crystal, space group, method, theoretical band gap [eV]
monoclinic BaO8P2Th, C2/c, r²SCAN0, 8.8